Simulation summary

When the hexagonal ZrAuIn (11-20) surface [P63mc] (6.9 Å thick film) is calculated with r2SCAN, the mean NN distance is 2.794 angstrom, the extent of the slab's atomic coordinates along the surface normal is 5.410 angstrom and the shortest interatomic distance is 2.752 angstrom. We ran r2SCAN on the tetragonal Ni4Cu4Zn (0 0 1) surface [I4/mmm] (7.1 Å thick film) and found that its mean NN distance is 2.438 angstrom, its extent of the slab's atomic coordinates along the surface normal is 5.609 angstrom and its shortest interatomic distance is 2.401 angstrom. When the tetragonal SrNiGeN (1 0 0) surface [P4/nmm] (5.6 Å thick film) is calculated with r2SCAN, the mean NN distance is 2.098 angstrom, the extent of the slab's atomic coordinates along the surface normal is 4.178 angstrom and the shortest interatomic distance is 1.773 angstrom. We ran r2SCAN on the tetragonal Ir2CoZn (1 0 0) surface [I-4m2] (7.4 Å thick film) and found that its mean NN distance is 2.535 angstrom, its extent of the slab's atomic coordinates along the surface normal is 5.908 angstrom and its shortest interatomic distance is 2.478 angstrom.